First-principles data

With LDA, we obtain for ordered Rh₂ZnSn₀.₅Si₀.₅ (P4/mmm) a density of states within about 0.4 eV of the Fermi level of 0.329 states/eV per atom. With LDA, we obtain for TiZr₂TaSe₈ (C2/m) a density of states within about 0.4 eV of the Fermi level of 0.392 states/eV per atom. Calculations on Ta6Nb5 (C2/m) with PBEsol yield a density of states within about 0.4 eV of the Fermi level of 1.342 states/eV per atom. Calculations on a neutral vacant gold site in AuZn (P2₁3) (cell size N_atoms = 32) with r2SCAN+D4 yield a density of states within about 0.4 eV of the Fermi level of 0.268 states/eV per atom.